Calculations on SiF3I on Si-terminated C54-TiSi2(111) with optB88-vdW//rev-vdW-DF2 (remark: the same calculation in rev-vdW-DF2 missed its lab check on binding energies) yield a harmonic free energy of adsorption at 10 Pa (200 °C) of 0.81 eV, a harmonic free energy of adsorption at 10 Pa (300 °C) of 1.05 eV and a harmonic free energy of adsorption at 10 Pa (400 °C) of 1.29 eV. With rev-vdW-DF2, we obtain for Ru(CH2CHCH2)2(cod) adsorbed on Ru(0001) (cod: 1,5-cyclooctadiene) (remark: this method missed its lab check on binding energies) a harmonic free energy of adsorption at 10 Pa (200 °C) of -0.21 eV, a harmonic free energy of adsorption at 10 Pa (300 °C) of 0.06 eV and a harmonic free energy of adsorption at 10 Pa (400 °C) of 0.33 eV. With rev-vdW-DF2, we obtain for NHNH/Ir(111) (remark: this method missed its lab check on binding energies) a harmonic free energy of adsorption at 10 Pa (200 °C) of -0.84 eV, a harmonic free energy of adsorption at 10 Pa (300 °C) of -0.58 eV and a harmonic free energy of adsorption at 10 Pa (400 °C) of -0.32 eV. With optB88-vdW//rev-vdW-DF2, we obtain for CH3CCCCH/Mo(110) (remark: the same calculation in rev-vdW-DF2 missed its lab check on binding energies) a harmonic free energy of adsorption at 10 Pa (200 °C) of -3.93 eV, a harmonic free energy of adsorption at 10 Pa (300 °C) of -3.63 eV and a harmonic free energy of adsorption at 10 Pa (400 °C) of -3.33 eV. Calculations on atomic F adsorbed on Si-terminated hexagonal MoSi2(10-11) with RPBE//rev-vdW-DF2 (remark: the same calculation in rev-vdW-DF2 missed its lab check on binding energies) yield a harmonic free energy of adsorption at 10 Pa (200 °C) of -3.64 eV, a harmonic free energy of adsorption at 10 Pa (300 °C) of -3.43 eV and a harmonic free energy of adsorption at 10 Pa (400 °C) of -3.22 eV. Calculations on cyclo[CH2CH2CH2CH2CH2CH2CH2CH2] adsorbed on Rh(111) with rev-vdW-DF2 (remark: this method missed its lab check on binding energies) yield a harmonic free energy of adsorption at 10 Pa (200 °C) of 0.33 eV, a harmonic free energy of adsorption at 10 Pa (300 °C) of 0.58 eV and a harmonic free energy of adsorption at 10 Pa (400 °C) of 0.83 eV. Calculations on SiCl4 adsorbed on the Si-terminated HfSi(210) surface (b < c < a) with rev-vdW-DF2 (remark: this method missed its lab check on binding energies) yield a harmonic free energy of adsorption at 10 Pa (200 °C) of 0.55 eV, a harmonic free energy of adsorption at 10 Pa (300 °C) of 0.78 eV and a harmonic free energy of adsorption at 10 Pa (400 °C) of 1.01 eV.